Calculated properties

Formula  Space group  System  Method  Remark  Result
Ru(0001) with one hcp-bound O atom per four top-layer Ru atoms (2×2 periodicity)  -  surface O atom (bonded to 2 Ru, and to C of the adsorbate; 0.5 Å above the adsorbate-free surface's top heavy atom) beside intact adsorbed hexafluorobutadiene, θ = 0.99 nm⁻²  r2SCAN on r2SCAN+rVV10 geometries  at best metastable, as a reacted form is lower; a bond of the surface opens  net Bader charge of the oxygen atom in the ground state -1.14 e; Bader charge on O in the core-hole state, including the charge of the hole -0.73 e
N-adsorbed Ir(111) (θ = 7.9 N/nm², initially adsorbate-free surface)  -  reaction 1/2 N2(g) → N(surface), 0.76 nm² supercell  RPBE//r2SCAN+rVV10  r2SCAN+rVV10 missed its lab check  integral reaction energy at this coverage, averaged from zero coverage 0.59 eV; interval-averaged reaction energy (coverage from 5.2/nm² to the current coverage) 1.18 eV
clean W(110) surface  -  full inhibitor layer of acetic acid (bound by AcOH → C2H3O2* + ½ H2), 1.48 nm² slab cell, inhibitor loading 7.4 molecules/nm²  rev-vdW-DF2//r2SCAN+rVV10  r2SCAN+rVV10 missed its lab check on layers' densities and losses  average energy change of the reaction per molecule -2.04 eV; reaction energy of putting back the most weakly held molecule -0.48 eV
diamond cubic Si  Fd-3m  Al on Si's site next to a vacancy of Si, charge 0, spin 1/2, about C2h symmetry, nucleus: Si with 4 Si at 2.34 to 2.36 Å, 2.36 Å from the atom with the most spin, mean of 4 alike  r2SCAN on HSE06 geometries  sensitive to the k-mesh  atomic spin population (Voronoi partitioning) 0.017 electrons